Simulation summary

[HSE] tetragonal SrTiO3 in I4/mcm, Al on Ti's site next to interstitial H, charge +1, spin 1/2, about C1 symmetry, nucleus: O with 1 H at 1.82 Å, 1 Al at 1.89 Å, 1 Ti at 2.22 Å and 3 Sr at 2.71 to 2.86 Å, 2.37 Å from the atom with the most spin (remark: some of the distortion may be the host's own): ¹⁷O principal hyperfine coupling constant (smallest in magnitude) = 20.6 MHz, ¹⁷O HFC principal value Aii (second largest in magnitude) = 21.6 MHz, principal component of A(¹⁷O) with the largest absolute value = -177 MHz, core correction A1c to the ¹⁷O Fermi-contact hyperfine coupling = 57.1 MHz
[HSE] m-hafnia, Sn–Sn complex (SnHf–SnHf), charge +1, spin 1/2, about C1 symmetry, nucleus: O with 3 Hf at 2.03 to 2.16 Å, 2.83 Å from the atom with the most spin: ¹⁷O principal hyperfine coupling constant (smallest in magnitude) = 1.03 MHz, ¹⁷O HFC principal value Aii (second largest in magnitude) = 1.41 MHz, principal component of A(¹⁷O) with the largest absolute value = -21.8 MHz, core correction A1c to the ¹⁷O Fermi-contact hyperfine coupling = 6.41 MHz
[HSE] hexagonal lanthana in #164, O–O complex (O_i–O_i), charge -1, spin 1/2, about C1 symmetry, nucleus: O with 1 O at 1.44 Å and 4 La at 2.47 to 3.11 Å, part of the defect, 4.31 Å from the atom with the most spin (remark: this charge is never the stable one): ¹⁷O principal hyperfine coupling constant (smallest in magnitude) = 0.16 MHz, ¹⁷O HFC principal value Aii (second largest in magnitude) = -0.23 MHz, principal component of A(¹⁷O) with the largest absolute value = -0.50 MHz, core correction A1c to the ¹⁷O Fermi-contact hyperfine coupling = 0.13 MHz
[HSE] monoclinic zirconium dioxide in #14, C–La complex (CO–LaZr), charge 0, spin 1/2, on the O site with 4 Zr at a mean 2.21 Å, about C1 symmetry, nucleus: O with 3 Zr at 2.03 to 2.16 Å, 4.55 Å from the atom with the most spin: ¹⁷O principal hyperfine coupling constant (smallest in magnitude) = -9.16 MHz, ¹⁷O HFC principal value Aii (second largest in magnitude) = -9.20 MHz, principal component of A(¹⁷O) with the largest absolute value = -16.3 MHz, core correction A1c to the ¹⁷O Fermi-contact hyperfine coupling = 1.79 MHz
[HSE] HfZrO4 (HZO) in #7, Ga–Ta complex (GaHf–TaHf), polar orthorhombic phase, Hf and Zr in alternate (001) planes, charge -1, spin 1/2, about C1 symmetry, nucleus: O with 1 Ga at 2.06 Å, 2 Zr at 2.16 to 2.29 Å and 1 Ta at 2.25 Å, 2.25 Å from the atom with the most spin: ¹⁷O principal hyperfine coupling constant (smallest in magnitude) = 3.05 MHz, ¹⁷O HFC principal value Aii (second largest in magnitude) = 4.60 MHz, principal component of A(¹⁷O) with the largest absolute value = -7.83 MHz, core correction A1c to the ¹⁷O Fermi-contact hyperfine coupling = 1.86 MHz
[HSE] alpha-aluminum oxide in #167, Ca–N complex (CaAl–NO), charge +1, spin 1/2, about C1 symmetry, nucleus: O with 4 Al at 1.82 to 2.02 Å, 2.71 Å from the atom with the most spin (remark: this charge is never the stable one): ¹⁷O principal hyperfine coupling constant (smallest in magnitude) = -0.87 MHz, ¹⁷O HFC principal value Aii (second largest in magnitude) = -1.06 MHz, principal component of A(¹⁷O) with the largest absolute value = -12.6 MHz, core correction A1c to the ¹⁷O Fermi-contact hyperfine coupling = 2.95 MHz
[HSE] low quartz (silicon dioxide), B–Na complex (B_Si–Na_i), charge -1, spin 1/2, about C1 symmetry, nucleus: O with 2 Si at 1.60 to 1.66 Å, 1.66 Å from the atom with the most spin (remark: this charge is never the stable one): ¹⁷O principal hyperfine coupling constant (smallest in magnitude) = -54.6 MHz, ¹⁷O HFC principal value Aii (second largest in magnitude) = -54.9 MHz, principal component of A(¹⁷O) with the largest absolute value = -62.3 MHz, core correction A1c to the ¹⁷O Fermi-contact hyperfine coupling = 0.68 MHz
[HSE] hafnon (hafnium orthosilicate), Hf-site vanadium, charge -1, spin 1, about Cs symmetry, nucleus: O with 1 Si at 1.62 Å, 1 V at 2.16 Å and 1 Hf at 2.21 Å, 2.16 Å from the atom with the most spin: ¹⁷O principal hyperfine coupling constant (smallest in magnitude) = 0.61 MHz, ¹⁷O HFC principal value Aii (second largest in magnitude) = 0.81 MHz, principal component of A(¹⁷O) with the largest absolute value = 2.30 MHz, core correction A1c to the ¹⁷O Fermi-contact hyperfine coupling = 0.28 MHz
[HSE] zircon-type ZrSiO4, F–Y complex (FO–YZr), charge +1, spin 1/2, about C1 symmetry, nucleus: O with 1 Si at 1.60 Å, 1 Zr at 2.21 Å and 1 Y at 2.33 Å, 2.53 Å from the atom with the most spin: ¹⁷O principal hyperfine coupling constant (smallest in magnitude) = 5.94 MHz, ¹⁷O HFC principal value Aii (second largest in magnitude) = 6.18 MHz, principal component of A(¹⁷O) with the largest absolute value = -23.4 MHz, core correction A1c to the ¹⁷O Fermi-contact hyperfine coupling = 8.09 MHz
[HSE] cubic yttria in #206, O–O complex (O_i–O_i), charge +1, spin 1/2, about C1 symmetry, nucleus: O with 4 Y at 2.21 to 2.33 Å, 2.88 Å from the atom with the most spin: ¹⁷O principal hyperfine coupling constant (smallest in magnitude) = -0.01 MHz, ¹⁷O HFC principal value Aii (second largest in magnitude) = -0.03 MHz, principal component of A(¹⁷O) with the largest absolute value = -10.5 MHz, core correction A1c to the ¹⁷O Fermi-contact hyperfine coupling = 2.79 MHz
[HSE] rutile titania, Al–Ga complex (AlTi–GaTi), charge -1, spin 1/2, about C1 symmetry, nucleus: O with 1 Al at 1.96 Å, 1 Ga at 2.06 Å and 1 Ti at 2.19 Å, with the most spin (remark: this charge is never the stable one): ¹⁷O principal hyperfine coupling constant (smallest in magnitude) = 77.3 MHz, ¹⁷O HFC principal value Aii (second largest in magnitude) = 79.2 MHz, principal component of A(¹⁷O) with the largest absolute value = -318 MHz, core correction A1c to the ¹⁷O Fermi-contact hyperfine coupling = 113 MHz
[HSE] rutile GeO2 in P42/mnm, F on O's site next to N on O's site, charge +1, spin 1/2, about C2v symmetry, nucleus: O with 3 Ge at 1.81 to 1.91 Å, 2.94 Å from the atom with the most spin, mean of 2 alike: ¹⁷O principal hyperfine coupling constant (smallest in magnitude) = 1.25 MHz, ¹⁷O HFC principal value Aii (second largest in magnitude) = 1.66 MHz, principal component of A(¹⁷O) with the largest absolute value = 1.94 MHz, core correction A1c to the ¹⁷O Fermi-contact hyperfine coupling = -0.37 MHz
[HSE] MgO (magnesia), Ga–vacancy complex (GaMg–VMg), charge +1, spin 1, about C2v symmetry, nucleus: O with 5 Mg at 2.02 to 2.06 Å, 3.06 Å from the atom with the most spin, mean of 2 alike: ¹⁷O principal hyperfine coupling constant (smallest in magnitude) = 1.93 MHz, ¹⁷O HFC principal value Aii (second largest in magnitude) = -3.18 MHz, principal component of A(¹⁷O) with the largest absolute value = -8.77 MHz, core correction A1c to the ¹⁷O Fermi-contact hyperfine coupling = 4.25 MHz
[HSE] bixbyite indium(III) oxide in #206, Hf–Mg complex (HfIn–MgIn), charge +1, spin 1/2, on the In site with 6 O at a mean 2.18 Å and the In site with 6 O at a mean 2.19 Å, about C1 symmetry, nucleus: O with 1 Mg at 2.18 Å and 2 In at 2.19 to 2.29 Å, with the most spin: ¹⁷O principal hyperfine coupling constant (smallest in magnitude) = 72.3 MHz, ¹⁷O HFC principal value Aii (second largest in magnitude) = 74.0 MHz, principal component of A(¹⁷O) with the largest absolute value = -276 MHz, core correction A1c to the ¹⁷O Fermi-contact hyperfine coupling = 100 MHz
[HSE] β-gallium(III) oxide, C–C complex (CO–CO), charge +1, spin 1/2, on the O site with 3 Ga at a mean 1.91 Å and the O site with 3 Ga at a mean 1.91 Å, about Ci symmetry, nucleus: O with 4 Ga at 1.90 to 2.11 Å, 3.18 Å from the atom with the most spin, mean of 2 alike: ¹⁷O principal hyperfine coupling constant (smallest in magnitude) = -8.12 MHz, ¹⁷O HFC principal value Aii (second largest in magnitude) = -8.27 MHz, principal component of A(¹⁷O) with the largest absolute value = -15.2 MHz, core correction A1c to the ¹⁷O Fermi-contact hyperfine coupling = 1.67 MHz
[HSE] InGaZnO4 (IGZO) in #10, O-site vacancy (VO), Ga and Zn ordered in rows, charge +1, spin 1/2, on the O site with 3 In and 1 Zn at a mean 2.12 Å, about Cs symmetry, nucleus: O with 1 Ga at 1.99 Å and 3 In at 2.18 to 2.23 Å, 2.18 Å from the atom with the most spin, mean of 2 alike (remark: this charge is never the stable one): ¹⁷O principal hyperfine coupling constant (smallest in magnitude) = -57.9 MHz, ¹⁷O HFC principal value Aii (second largest in magnitude) = -59.0 MHz, principal component of A(¹⁷O) with the largest absolute value = -84.1 MHz, core correction A1c to the ¹⁷O Fermi-contact hyperfine coupling = 5.54 MHz
[HSE] Si2N2O (disilicon dinitride oxide) in #36, Si-site Bi (BiSi), charge -2, spin 1/2, about C1 symmetry, nucleus: O with 1 Si at 1.60 Å and 1 Bi at 2.08 Å, 2.08 Å from the atom with the most spin (remark: this charge is never the stable one): ¹⁷O principal hyperfine coupling constant (smallest in magnitude) = 4.91 MHz, ¹⁷O HFC principal value Aii (second largest in magnitude) = 7.37 MHz, principal component of A(¹⁷O) with the largest absolute value = -11.4 MHz, core correction A1c to the ¹⁷O Fermi-contact hyperfine coupling = 2.93 MHz